Q: What does rev-vdW-DF2 give for CH3CH2OH* → CH3CH2O* + H*, Ru(0001), 3.1 Me-amd nm⁻² precoverage (1.59 nm² cell, Me-amd: N,N'-dimethylacetamidinate) (remark: this method missed its lab check on clean surfaces' barriers; it binds differently on the clean surface; the clean surface's cell may differ in width)?
A: The ΔΔE_TS (covered − clean, each vs. gas phase) is 0.39 eV.

Q: What does RPBE//rev-vdW-DF2 give for the reaction Ir(C2H4)2(acac)* → Ir(C2H4)2* + acac* on Ir(111) precovered with 11.2 Al per nm² (1.61 nm² cell, acac: acetylacetonate) (remark: the surface itself rearranges; the search may have missed a lower arrangement of the layer; DFT didn't follow the whole path; the clean surface's value is doubtful; it binds differently on the clean surface)?
A: The ΔΔE_TS (covered − clean, each vs. gas phase) is -1.71 eV.

Q: What does r2SCAN+rVV10//rev-vdW-DF2 give for the reaction NiCp(NO)* → Ni(NO)* + (Cp)* on Ni-terminated δ-Ni2Si(100) (axes b < a < c) precovered with 5.7 CH3 per nm² (A = 1.05 nm²) (remark: the same calculation in rev-vdW-DF2 missed its lab check on clean surfaces' barriers; the layer rearranges into a higher form than its reference, and a lower one may exist; the clean surface was searched harder than the layer; it binds differently on the clean surface)?
A: The ΔΔE_TS (covered − clean, each vs. gas phase) is 1.97 eV.

Task: estimate the optB88-vdW//rev-vdW-DF2 result for Mo((CH3)3CN)2Cl2(ads) → Mo((CH3)3CN)Cl2(ads) + (CH3)3CN(ads) on the Mo(110) surface precovered with 24.0 B atoms per nm² (A = 1.75 nm²) (remark: the same calculation in rev-vdW-DF2 missed its lab check on clean surfaces' barriers; the barrier may be far too high, as the path may not begin at the reactant's lowest pose; the search may have missed a lower arrangement of the layer; the clean surface was searched harder than the layer).
Answer: ΔΔE_TS (covered − clean, each vs. gas phase) 3.76 eV

Q: What does r2SCAN+rVV10//rev-vdW-DF2 give for the reaction Cu(hfac)(cod)* → Cu(cyclo[CCH2CH2CHCHCH2CH2CH])(hfac)* + H* on Al-terminated θ-CuAl2(001) precovered with 21.9 Cu per nm² (1.83 nm² cell, cod: 1,5-cyclooctadiene, hfac: hexafluoroacetylacetonate) (remark: the same calculation in rev-vdW-DF2 missed its lab check on clean surfaces' barriers; the surface itself rearranges; counts from the reactant's rearranged layer; the layer is metastable; the clean surface was searched harder than the layer; it binds differently on the clean surface)?
A: The ΔΔE_TS (covered − clean, each vs. gas phase) is -0.15 eV.

Task: estimate the rev-vdW-DF2 result for the reaction Si3H8* → SiH3SiH2SiH2* + H* on Co/Si-terminated CoSi(100) precovered with 4.3 PF3 per nm² (1.17 nm² cell) (remark: this method missed its lab check on clean surfaces' barriers; the clean surface's value is doubtful).
Answer: ΔΔE_TS (covered − clean, each vs. gas phase) 2.19 eV

Task: estimate the r2SCAN+rVV10//rev-vdW-DF2 result for the reaction NiCl2* + Si* → NiCl* + SiCl* on Ni/Si-terminated NiSi(111) precovered with 2.6 Si per nm² (A = 1.16 nm²) (remark: the same calculation in rev-vdW-DF2 missed its lab check on clean surfaces' barriers).
Answer: ΔΔE_TS (covered − clean, each vs. gas phase) 1.54 eV

Task: estimate the optB88-vdW//rev-vdW-DF2 result for SiH3N(CH3)2* dissociation to SiH2N(CH3)2* + H* on the (111) face of Si-terminated CoSi2 carrying 0.7 diisopropyl-diazabutadiene per nm² (1.49 nm² cell, iPr-dad: 1,4-diisopropyl-1,4-diazabutadiene) (remark: the same calculation in rev-vdW-DF2 missed its lab check on clean surfaces' barriers; the clean surface was searched harder than the layer; the saddle is mainly another motion than the bond's breaking; the clean surface's cell may differ in width; the clean surface's value is doubtful).
Answer: ΔΔE_TS (covered − clean, each vs. gas phase) 0.07 eV